RPBE run on adsorption of F₂ on Ta-terminated θ-TaN(0001) (bare), coverage 1.12 per nm², reacted: split into 2 × F (on Ta), 1 F-F bond opened (remark: the surface is metastable, as it has a lower form) finished: shortest bond from adsorbate F to surface Ta = 2.22 Å
rev-vdW-DF2 run on atomic fluorine on the bare TaC(100) surface, coverage 0.78 per nm² finished: shortest bond from adsorbate F to surface Ta = 1.92 Å